Simulation summary

| Formula | Symmetry | Theory | Result |
|---|---|---|---|
| tetragonal In3Ga12Sn | P4/mmm, #123 | r2SCAN | interband ε2 at 0.5 eV 202; interband ε2 at 0.75 eV 110; interband ε2 at 1 eV 64; interband ε2 at 1.25 eV 56; interband ε2 at 1.5 eV 44; interband ε2 at 2 eV 23 |
| L12 TiPt3 | - | r2SCAN | interband ε2 at 0.5 eV 18; interband ε2 at 0.75 eV 33; interband ε2 at 1 eV 39; interband ε2 at 1.25 eV 30; interband ε2 at 1.5 eV 28; interband ε2 at 2 eV 46 |
| tetragonal TlLaO | P4/nmm, #129 | r2SCAN | interband ε2 at 3 eV 11; interband ε2 at 5 eV 3.9 |
| trigonal VMoGaC | P-3m1, #164 | r2SCAN | interband ε2 at 0.5 eV 47; interband ε2 at 0.75 eV 33; interband ε2 at 1 eV 26; interband ε2 at 1.25 eV 25; interband ε2 at 1.5 eV 22; interband ε2 at 2 eV 18 |
| La3YNi8 | R3m | r2SCAN | interband ε2 at 0.5 eV 59; interband ε2 at 0.75 eV 70; interband ε2 at 1 eV 61; interband ε2 at 1.25 eV 45; interband ε2 at 1.5 eV 29; interband ε2 at 2 eV 24 |
| orthorhombic Ti3AlO | Cmcm, #63 | r2SCAN | interband ε2 at 3 eV 14; interband ε2 at 5 eV 7.1 |
| monoclinic CuPd2Te4 | C2/m, #12 | r2SCAN | interband ε2 at 3 eV 5.1; interband ε2 at 5 eV 5.9 |
| Hf2BiAs | R3m | r2SCAN | interband ε2 at 0.5 eV 51; interband ε2 at 0.75 eV 55; interband ε2 at 1 eV 37; interband ε2 at 1.25 eV 28; interband ε2 at 1.5 eV 24; interband ε2 at 2 eV 21 |
| Ag12TeO7 | R-3 | r2SCAN | interband ε2 at 3 eV 5.6; interband ε2 at 5 eV 3.9 |
| hexagonal SnNb3O6 | P63/mcm, #193 | r2SCAN | interband ε2 at 0.5 eV 0.96; interband ε2 at 0.75 eV 0.86; interband ε2 at 1 eV 0.77; interband ε2 at 1.25 eV 0.50; interband ε2 at 1.5 eV 0.05; interband ε2 at 2 eV 2.2 |
| monoclinic CoSi | P21/c, #14 | r2SCAN | interband ε2 at 3 eV 13; interband ε2 at 5 eV 12 |
| tetragonal MgAg6Sn | P4/mmm, #123 | r2SCAN | interband ε2 at 3 eV 6.5; interband ε2 at 5 eV 3.7 |
| Ca2Ag2Au3 | C2/m | r2SCAN | interband ε2 at 0.5 eV 69; interband ε2 at 0.75 eV 48; interband ε2 at 1 eV 31; interband ε2 at 1.25 eV 27; interband ε2 at 1.5 eV 21; interband ε2 at 2 eV 10 |
| cubic La6Pt13Al4 | Im-3m, #229 | r2SCAN | interband ε2 at 3 eV 13; interband ε2 at 5 eV 8.9 |
| Y6NiRh5 | Cmmm | r2SCAN | interband ε2 at 0.5 eV 93; interband ε2 at 0.75 eV 41; interband ε2 at 1 eV 28; interband ε2 at 1.25 eV 21; interband ε2 at 1.5 eV 15; interband ε2 at 2 eV 8.8 |
| YSc4Al5 | P4/mmm | r2SCAN | interband ε2 at 0.5 eV 13; interband ε2 at 0.75 eV 14; interband ε2 at 1 eV 20; interband ε2 at 1.25 eV 27; interband ε2 at 1.5 eV 36; interband ε2 at 2 eV 29 |
| La2Cu3SnGe4 | P-4m2 | r2SCAN | interband ε2 at 0.5 eV 68; interband ε2 at 0.75 eV 43; interband ε2 at 1 eV 37; interband ε2 at 1.25 eV 35; interband ε2 at 1.5 eV 30; interband ε2 at 2 eV 24 |
| cubic Y6In2N | Fm-3m, #225 | r2SCAN | interband ε2 at 0.5 eV 51; interband ε2 at 0.75 eV 49; interband ε2 at 1 eV 8.2; interband ε2 at 1.25 eV 21; interband ε2 at 1.5 eV 29; interband ε2 at 2 eV 16 |
| tetragonal SrPdSn3 | I4mm, #107 | r2SCAN | interband ε2 at 3 eV 15; interband ε2 at 5 eV 6.0 |
| tetragonal Tm2MgGe2 | P4/mbm, #127 | r2SCAN | interband ε2 at 3 eV 15; interband ε2 at 5 eV 8.9 |
| orthorhombic CaYAu2 | Amm2, #38 | r2SCAN | interband ε2 at 0.5 eV 71; interband ε2 at 0.75 eV 62; interband ε2 at 1 eV 40; interband ε2 at 1.25 eV 26; interband ε2 at 1.5 eV 16; interband ε2 at 2 eV 9.4 |
| orthorhombic Sc6Ni2Ga | Immm, #71 | r2SCAN | interband ε2 at 0.5 eV 56; interband ε2 at 0.75 eV 41; interband ε2 at 1 eV 40; interband ε2 at 1.25 eV 34; interband ε2 at 1.5 eV 28; interband ε2 at 2 eV 18 |
| hexagonal Cu5Zn | P-62m, #189 | r2SCAN | interband ε2 at 3 eV 6.1; interband ε2 at 5 eV 6.7 |
| orthorhombic SrPd2Ge | Pmmn, #59 | r2SCAN | interband ε2 at 3 eV 6.6; interband ε2 at 5 eV 6.4 |